Simulation summary

Within HSE06 ΔSCF on r2SCAN+rVV10 geometries, a Cl atom (bonded to Hf, and to In of the surface) of intact adsorbed HfCl4 on bare (111) slab of bixbyite-phase In2O3 (θ = 0.56 nm⁻²) (remark: its lab check passed, but had no case like this; partly dissociated, with a bond stretched by over 18%; at best metastable, as a reacted form is lower) is found to have a core-level Cl 2p3/2 binding energy (from the vacuum level of the adsorbate-free surface, calibrated to one measured line) of 203.72 eV. Within r2SCAN ΔSCF on r2SCAN+rVV10 geometries, a Cl atom (bonded to Mo, and to Hf of the surface; Cl-Mo 2.60 Å, Cl-surface Hf 2.65 Å) of intact adsorbed MoOCl4 on bare, unpassivated (-111) surface of the monoclinic polymorph of HfO2 (θ = 0.76 nm⁻²) (remark: its lab check passed, but had no case like this) is found to have a core-level Cl 2p3/2 binding energy (from the vacuum level of the adsorbate-free surface, calibrated to one measured line) of 203.76 eV. Within r2SCAN ΔSCF on r2SCAN+rVV10 geometries, a Cl atom (in Cl3Zr; bonded to Zr; accepting an H bond from O; one of 3 alike) of the adsorbed product of the step O-H* + ZrCl4 → O-ZrCl3* + HCl on hydroxylated anatase TiO2(001) at a terminal OH coverage of 4.7 nm⁻² (θ = 0.78 nm⁻²) (remark: its lab check passed, but had no case like this; the real surface's full reconstruction is left out; the product may have lower forms) is found to have a core-level Cl 2p3/2 binding energy (from the vacuum level of the adsorbate-free surface, calibrated to one measured line) of 204.12 eV. A Cl atom (bonded to Mo, and to Zr of the surface; one of 2 alike) of intact adsorbed MoOCl4 on hydroxyl-covered monoclinic ZrO2(-111) with a bridging OH density of 4.5 × 10¹⁴ cm⁻² (θ = 0.75 nm⁻²) was studied in PBEsol ΔSCF on r2SCAN+rVV10 geometries (remark: its lab check passed, but had no case like this; a bond of the surface opens), where its core-level Cl 2p3/2 binding energy (from the vacuum level of the adsorbate-free surface, calibrated to one measured line) equals 203.13 eV.